Formula & System & Method & Remark & out-of-plane electric field E$_{z}$ inside the film (negative if antiparallel to P) [MV/cm] \\
\hline
a shorted capacitor of tetragonal (P4mm) BaTiO3 (001) between Au(001) electrodes & 17 cation planes thick, ending in BaO, fcc Au strained to fit the film, abrupt single-domain model & PBEsol in Quantum ESPRESSO on r2SCAN+rVV10 geometries & not checked against measurements & -1.3 \\
zero-bias junction of FE Hf$_{0.5}$Zr$_{0.5}$O$_{2}$(001) (Pca2_1) with O-terminated RuO$_{2}$(100) on both sides & 8 cation planes thick, ordered alloy, rutile RuO2 strained to fit the film, abrupt single-domain model, polarization counted from cubic fluorite, with 1/2 N added for each outermost cation at its top interface, polarized away from the top interface & r2SCAN+rVV10 & not checked against measurements; sensitive to spin & -7.5 \\
a shorted capacitor of polar (Pca21) Hf0.5Zr0.5O2 (001) between Si-ended CoSi2(001) electrodes & 8 cation planes thick, ordered alloy, fluorite-type CoSi2 strained to fit the film, abrupt single-domain model, polarization counted from cubic fluorite, with 1/2 O removed and 1/2 F added for each outermost cation at its top interface, polarized away from the top interface & r2SCAN+rVV10 & not checked against measurements; the electrode is strained by up to 5.1% & 1.8 \\
short-circuited TiN(111)/Al$_{0.67}$Sc$_{0.33}$N(0001)/TiN(111) capacitor with a wurtzite film and Ti-terminated electrodes & 8 cation planes thick, ordered alloy with zigzag chains of the rarer cation, rock-salt TiN strained to fit the film, single domain, with In in place of all the outermost cations at its top interface, polarized toward the top interface & PBEsol on r2SCAN+rVV10 geometries & not checked against measurements; the electrode is strained by up to 5.6%; an interface reacted & 3.0 \\